SOGGA run on RbK3Ga4H4 in Pm finished: formation energy referenced to the R-3m phases of KGaH and RbGaH = 1.405 meV atom⁻¹